compound & symmetry & method & remark & result & measured \\
\hline
Ba5Ru2O9I2 & P63/mmc & DFT (r2SCAN) & - & K0 40 GPa & - \\
LiGdHg2Cd12S16 & I-42m, tetragonal & r²SCAN+rVV10 & - & D_calc 5.02 g/cc; E_hull (compound itself excluded from the hull) 51 meV per atom; cohesive energy (E_coh) 3.08 eV/atom & - \\
NiCu2Be2 & P4/mmm, tetragonal & DFT (r2SCAN) & - & D_calc 7.05 g/cc; E_hull (compound itself excluded from the hull) 9 meV per atom; cohesive energy (E_coh) 4.23 eV/atom; total DOS at the Fermi energy 0.34 per eV per atom & - \\
SrAl2Ge2(01-12) & P-3m1, trigonal & DFT (r2SCAN) & - & surface energy γ 0.80 J m⁻² & - \\
LiGdMg2Mo6O16 & P3m1, trigonal & r²SCAN+U & - & highest magnetic moment on any atom 6.84 μB; μ_0M_s 0.00 T; energy gain of the FM state over the most stable alternative spin configuration -28 meV per magnetic atom & - \\
Zn4PSeSCl(110) & Pc, monoclinic & DFT (r2SCAN) & - & surface energy γ 0.36 J m⁻² & - \\
CsAgUSe3 & Cmcm, orthorhombic & hybrid DFT (HSE06) & - & calculated VBM–CBM gap 1.87 eV & - \\
garnet-type Na3Fe3Te2O12 & - & hybrid DFT (HSE06) & - & calculated lowest direct bandgap 3.99 eV; calculated band gap including spin-orbit coupling 3.98 eV & - \\
CsHf12B16Bi7 & P3m1, trigonal & r²SCAN+rVV10 & the magnetic order is undecided & net magnetic moment μ 0.03 μ_B/atom & - \\
orthorhombic BaF2(102) & - & DFT (r2SCAN) & - & surface energy γ 0.47 J m⁻² & BaF2 (fluorite, Fm-3m): surface energy = 0.28 J/m² (controlled cleavage) \\
KIr4GaAl2Ge(001) & P4/nmm, tetragonal & DFT (r2SCAN) & - & surface energy γ 0.08 J m⁻² & - \\
AgCu2Ga3O6 & C2/m, monoclinic & hybrid DFT (HSE06) & - & net magnetic moment μ 0.00 μ_B/atom & - \\